IrMgSc2, slab model of the (110) surface, ca. 9 Å thick, in the ordered crystal's own setting, outermost Ir sites occupied by Ru by HSE (remark: doubtful) => N(E) within ~0.2 eV of EF 0.706 states/eV per atom
B2CY in Pbam, no. 55, (010) surface plane, d_slab = 10.2 Å by HSE => work function φ 3.3 eV